Computed values

## (101)-oriented α-cristobalite SiO2 with a single-silanol surface concentration of 4.9 × 10¹⁴ cm⁻², intact adsorbed GaI3, 0.61 nm⁻² coverage
r²SCAN on r²SCAN+rVV10 geometries results
vacuum level with the adsorbate relative to that of the adsorbate-free surface: 0.30 eV

## InGaZnO4, recoiling O atom, layered, Ga/Zn-ordered structure, axes b < a < c, bonded to 3 In and 1 Zn, 182-atom cell at 0 K, kicked about 3° off [-100], 30° from pointing at a bonded neighbour, on a line that passes 1.1 Å from the In atom 1.9 Å ahead, one trajectory after a recoil of 17.2 eV
HSE06 on r²SCAN geometries results
remark: not checked against measurements; may be off, as a trajectory didn't conserve energy well; may depend on the k-points and the cell's size
trajectory's peak potential energy above that of the defect-free crystal: 14.21 eV

## an extra Mn atom in hydrogenated amorphous silicon nitride (SiN:H) with 20% H, Fermi level at mid-gap
HSE06 on r²SCAN geometries results
remark: not checked against measurements; the glass is a bond-switching model; no lower charge was tried; the guest binds to a flaw of the glass in some cells
energetically favoured charge state: 0.00 e

## β-Si3N4(0001) with respective NH2 and NH surface densities of 6.0 and 6.0 nm⁻², reaction N-H* + B(OiPr)3 → N-B(OiPr)2* + iPrOH (first ligand exchange), simulation box cross-sectional area: 1.50 nm2
r²SCAN+rVV10 results
remark: this method missed its lab check on barriers; a higher saddle may lie on the way
E_act (adsorbed reactants → TS): 1.42 eV
energy of the activated complex with the isolated reactants taken as zero: 0.62 eV
reverse barrier from the adsorbed products: 1.16 eV
overall barrier height including desorption, max(E_j − E_i) over all states i and later states j: 1.42 eV

## lutetium-doped GaN, hexagonal BN-like polymorph with planarity enforced, 33.3% cation-site doping, epitaxially strained to the (0001) plane of the wurtzite phase at +2% biaxial strain, single Ga32Lu16N48 SQS
r²SCAN results
remark: not checked against measurements
unit-cell parameter a: 3.432 angstrom
cell length c: 4.879 angstrom

## reaction NiCp(NO)(g) + 5 H2O2(g) → Ni(s) + 5 CO2(g) + 15/2 H2(g) + NO(g)
RPBE//rev-vdW-DF2 results
remark: this method missed its lab check, putting depositions too far uphill
electronic energy of reaction: -12.86 eV
free energy change of the reaction at 200 °C, 1 bar of each gas: -18.52 eV
free energy change of the reaction at 300 °C, 1 bar of each gas: -19.40 eV
free energy change of the reaction at 400 °C, 1 bar of each gas: -20.29 eV

## B4 ZnO, point defect N_O, charge state q = 0, spin S = 1/2, defect density 1×10²⁰ cm⁻³, relaxation time approximation at 300 K
HSE06 (partly with r²SCAN force constants) + T-matrix and Boltzmann transport results
remark: the same calculation in r2SCAN missed its lab check; leaves out scattering by the defect's spin or reorientation; the change in the bonds probably reaches beyond the atoms calculated
frequency at which the cumulative κ_L reaches 50% of its total: 2.3 THz
phonon MFP at 50% thermal conductivity accumulation: 73 nm

## MFM capacitor at V = 0 (film: Pca21 ZrO2 (001), both electrodes: Re (0001)), 8-cation-layer monodomain film, sharp interfaces, hcp Re electrodes strained to the film lattice, P referenced to cubic fluorite
RPBE on r²SCAN+rVV10 geometries results
remark: not checked against measurements; the electrode is strained by up to 6.0%
normal component of the electric field within the film (negative if directed against the polarisation): 4.8 MV/cm

## reaction Zr(N(CH3)2)3(Cp)* → Zr(CH3NCH2)(N(CH3)2)2(Cp)* + H* on Si-terminated ZrSi2(021) (axes c < a < b)
RPBE//rev-vdW-DF2 results
remark: this method puts whole depositions too far uphill
reaction energy at infinite separation of the adsorbed species: -0.14 eV

## amorphous In-Ga-Zn-O (In:Ga:Zn = 3:1:1), O atom (bonded to 4 In and 1 Zn; 2.60 Å from the defect) at an O vacancy holding one H (charge -1; as H on metal; the missing O was bonded to 2 In and 2 Zn; nearest metals Zn at 1.7 Å, Zn at 1.9 Å, In at 2.4 Å, Zn at 2.5 Å and Ga at 3.2 Å)
HSE06 on r²SCAN geometries results
remark: such values missed their lab check; a learned potential made the glass; it may ionize in a larger cell; metals trap two of the electrons, and in HSE06 such forms are almost never as stable as charge +1; includes a lasting rearrangement of the glass
¹⁷O quadrupole coupling constant (C_Q): -3.31 MHz

## 4H-SiC, Si_C-Si_C associate, 4H polytype, charge +1, Cs symmetry, local vibrational mode: the 3rd highest of 3, in a phonon gap
r²SCAN results
kinetic energy distribution (KED) fraction of the mode for Si at 2.16 Å from the defect Si (lower-share atom of 2): 0.06

## hydrogen-terminated silicon (111) with one Si-H bond per top-layer atom, etch step (*Si)3SiBr + H2O(g) → (*Si)2SiBr(OH) + *SiH (H2O breaking the Si-Si back bond), simulation box with 1.15 nm² in-plane area
r²SCAN+rVV10 results
remark: not checked against measurements
adsorption energy E_ads before reaction (negative = exothermic): -0.18 eV
product energy relative to the separated reactants: 0.15 eV

## amorphous LaAlO3, reaction La-O + HCl → La-Cl + H-O of one molecule with one La-O bond, at one 2.7 Å bond picked as typical, with the attacked La bonded to 7 O, and the leaving O to 2 Al and 2 La at angles of 77°, 92° and 134° to the bond
PBE0-D3(BJ) on r²SCAN+rVV10 geometries results
remark: a learned potential made the glass
computed zone-center band gap of the bare supercell before adding the molecule: 6.04 eV

## zinc-blende ZnTe, point defect P_Te, charge-state-specific ground-state geometry
DD-r²SCAN results
remark: not checked against measurements
diagonal component of the isotropic elastic dipole tensor, P_11 = P_22 = P_33 (charge state -1, E_F at VBM, positive for lattice expansion): -6.7 eV

## amorphous InGaZn4O7 capped with amorphous Al2O3, O atom (bonded to 3 Al at 1.76 to 1.80 Å; 1.9 Å into the amorphous Al2O3 from the interface) in a stack
PBEsol ΔSCF on HSE06 geometries results
remark: atoms' shifts narrowly missed their lab check; one small model of the interface
O 1s core-level shift with respect to the mean binding energy in the a-Al2O3 interior: 0.77 eV
initial-state O 1s CLS (vs. a-Al2O3 interior average): 0.60 eV
final-state contribution to the O 1s core-level shift relative to the mean line inside the amorphous Al2O3: 0.17 eV

## silicon-doped Ga2O3 in the α (R-3c) phase (Si on 3.12% of Ga sites, 1.3×10²¹ Si atoms per cm³), periodic charge-neutral doping, pristine r2SCAN lattice constants, SOC not included
TASK on r²SCAN geometries results
remark: not checked against measurements
Fermi energy above the conduction band edge for jellium doping of the pure host to the same electron density: 1.214 eV

## rhombohedral Bi2Se3 (space group R-3m), C on Bi's site
r²SCAN+rVV10 results
net atomic charge of C from Bader analysis, defect charge state +1: -0.59 e

## bimolecular gas-phase exchange Al(CH3)2Cl + SiH(CH3)3 → AlH(CH3)Cl + Si(CH3)4
PW6B95-D3(BJ)//ωB97X-D3(BJ) results
remark: not checked against measurements
enthalpy of the singlet transition state relative to the separated reactants at 298 K: 85.6 kJ/mol

## AlN(10-10) with every top-layer Al capped by one OH group and every top-layer N capped by one H, recoil ejection of Al from the surface, T = 0 K, cell area A = 0.93 nm², E_recoil = 24.74 eV, outward and ⊥ surface, Al bound to 4 substrate N atoms, height −3.09 Å relative to the topmost atom, single trajectory
r²SCAN molecular dynamics results
attractive force drawing Al back to the surface after 97.39 fs: 0.43 eV/Å
attractive force drawing Al back to the surface after 113.34 fs: 0.26 eV/Å

## cubic Sc2O3 (space group Ia-3), Mg on Sc's site, on the Sc site with 6 O neighbours at a mean 2.12 Å, net spin 1 μB at charge 0 and 0 μB at charge -1, in a metastable form at charge 0
HSE results
remark: the same atoms are lower as another defect; such energies were too low in their lab check
vertical emission energy for radiative capture of an electron by the defect in charge state 0: 3.67 eV
vertical valence-band-to-defect transition energy, initial charge 0: 2.04 eV

## HfO2 (polar orthorhombic, No. 29) doped with Ca and Mo on 3.12% and 3.12% of the cation sites respectively, zero stress, single Hf30CaMoO64 SQS, homogeneous polarization switching via Pbcm, O ions crossing the cation planes
HSE06 on r²SCAN+rVV10 geometries results
computed bandgap (at the transition state): 3.06 eV

## O dangling bond (backed by one Si) near the interface of SiO2 on the polar faces of 4H-SiC, 3.3 Å into the amorphous SiO2 from interface 1, the Si face, (0001), of 4H-SiC against SiO2, total charge +1, reaction: among the atoms of O-H + H on an anion, a step that breaks Si-C, O-H and O-H and forms C-H and O-H
r²SCAN results
remark: one path at one site in one model; a more direct path may be much lower; an end point may not be fully relaxed; more than one step, with one saddle converged; the same calculation in HSE06 missed its lab check
barrier for the forward reaction: 1.30 eV

## α-Ga2O3 (R-3c) with Sn on 6.25% of the Ga sites (2.6×10²¹ cm⁻³), periodic array of neutral dopants, at the undoped r2SCAN lattice, no spin-orbit coupling
LAK on r²SCAN geometries results
remark: the same calculation in HSE06 missed its lab check
computed energy gap change of the dopant-free host with an equal number of excess electrons in a homogeneous neutralizing background: -0.030 eV
electron optical effective mass (undoped host, same electron concentration, jellium background): 0.532 m_0
unscreened plasma energy E_p of the undoped host with an equal conduction-electron density on a uniform positive background: 2.59 eV

## anatase TiO2 with 1 In for Ti and 1 interstitial H in 16 formula units, lowest arrangement found, stress-free, space group Pm, the ideal anatase cell's axes a ≤ b
r²SCAN+rVV10 results
remark: not checked against measurements; the cell is polar, so this may be a frozen ferroelectric's response; includes local shifts around the defects
ionic polarisation using formal charges: 1.9 μC/cm2

## HfZrO4 (space group Pc), N on O's site next to Sr on Hf's site, polar orthorhombic phase, Hf and Zr in alternate (001) planes, charge 0, spin 1/2, on the O site with 2 Hf and 1 Zr at a mean 2.11 Å, about C1 symmetry, nucleus: O with 1 N at 1.38 Å, 2 Zr at 2.26 to 2.35 Å and 2 Hf at 2.37 to 2.64 Å, 1.38 Å from the atom with the most spin
HSE results
p-orbital spin population in the atom's PAW sphere: 0.114 electrons

## product complex of the gas-phase abstraction Ru(acac)2(CO)2 + OH → Ru(CH3C(O)CHC(CH2)O)(acac)(CO)2 + H2O, doublet; acac: acetylacetonate
PW6B95-D3(BJ)//ωB97X-D3(BJ) results
remark: not checked against measurements
enthalpy at 298 K with respect to the infinitely separated reactants: -126.8 kJ/mol

## V_Ga near the interface of Al2SiO5 with the (0001) face of GaN, 0.8 Å into the GaN from interface 1, the Ga face, (0001), of GaN against Al2SiO5, at a site bonded to 3 N + 1 O, Fermi level at the VBM of GaN, against α-Ga
r²SCAN results
remark: one site in one model; the defect moves or rebonds away from this site; includes a wider rearrangement of the stack; not converged with the cell's size; not checked against measurements
formation energy of the defect with charge q = +4: 5.67 eV
formation energy of the defect with charge q = +3: 5.19 eV
formation energy of the defect with charge q = +2: 6.08 eV

## Mg interstitial in a-La2O3, total charge +2, sample mean over the set of cells
r²SCAN results
remark: a learned potential made the glass
Bader charge of Mg at the migration saddle point: 1.71 e
M_tot at the migration TS: 0.0 μ_B
d_min(Mg–X), X = any atom, migration saddle point: 1.87 angstrom
elastic strain energy of the glass network at the migration transition state: 2.88 eV

## bare Ta(110) surface, ordered monolayer of the phosphonic acid C10H6F17O3P (R-PO(OH)2 → RPO3* + H2, R = 1H,1H,2H,2H-perfluorodecyl), coverage 3.26 molecules nm⁻², 1 per surface cell
rev-vdW-DF2 results
number of gauche defects in the tails: 0 per cell
average number of bonds between adsorbate and surface, N_b: 5 per molecule
avg. bond length, adsorbate O to substrate Ta: 2.26 angstrom

## amorphous Ga-Zn-O with Ga:Zn = 2:1, O atom (bonded to 3 Ga; 3.80 Å from the defect) at interstitial H (charge -1; as a hydroxyl; nearest metals Ga at 2.4 Å, Ga at 2.6 Å, Ga at 2.9 Å, Zn at 3.0 Å and Ga at 3.1 Å)
LAK on r²SCAN geometries results
remark: such values missed their lab check; a learned potential made the glass; metals trap two of the electrons
¹⁷O quadrupole coupling constant (C_Q): 5.50 MHz

## the reaction SiH3N(CH3)2* → SiH2N(CH3)2* + H* on Si-terminated C54-TiSi2(111) precovered with 8.8 Br per nm², 1.36 nm² cell
rev-vdW-DF2 results
remark: this method missed its lab check on clean surfaces' barriers; the surface itself rearranges; an adsorbed state may be short-lived; it may split as it lands; the layer has a lower arrangement that the search missed; the search may have missed a lower arrangement of the layer; may include a further rebuilding of the surface; the layer is metastable
activation energy from the adsorbed reactant: 1.39 eV

## gaseous Zr(CF3)Cl3, name: trichloro(trifluoromethyl)zirconium
binary-encounter-Bethe (BEB) theory on G0W0 levels//ωB97X-D3(BJ) results
remark: not checked against measurements
electron-impact TICS at 100 eV: 18.2 Å²
electron-impact TICS at 200 eV: 15.1 Å²
electron-impact TICS at 500 eV: 9.16 Å²
electron-impact TICS at 1000 eV: 5.64 Å²